Crystal  Space group  Case  Theory  Remark  Lowest q = 0 optical phonon frequency ν_opt (minus sign if imaginary) [cm⁻¹]
hcp Mg  -  +3% isotropic strain within the (0001) plane  r2SCAN meta-GGA  doubtful: the k-mesh, or the interpolation on it, may be too coarse  136.0
In5AlSb6  Pm, no. 6  -  PET-MAD-S 1.6 (machine-learned potential)  -  33.10